[LDA] 1T-SnSe2 (space group P-3m1), +2.25% uniaxial strain along [11-20]: energy relative to the unstrained cell = 3.243 meV/atom, uniaxial stress, positive in tension = 1.875 GPa
[PBEsol] Na6AsPO8 (space group P23) (remark: doubtful): hole mass (harmonic mean over directions) = 4.800 m_e
[PBEsol] gallium titanium oxide (GaTiO₃) (space group R3̄): density of states within about 0.2 eV of the Fermi level = 0.586 states/eV per atom
[PBEsol] Ca₃LaTaAl₃O₁₂ (space group Amm2): theoretical band gap = 0.00 eV